Calculated properties

r²SCAN gives orthorhombic Co$_3$BeSi$_2$ (space group Cmmm, no. 65) a density of 6.83 g/cm³, an energy above competing phases of 65 meV/atom, a cohesive energy of 4.98 eV/atom and a states at Fermi level of 0.31 per eV per atom. r²SCAN predicts that MgMoN2 (space group P63/mmc) has a density of 6.27 g/cm³, an energy above competing phases of 89 meV/atom and a cohesive energy of 5.21 eV/atom.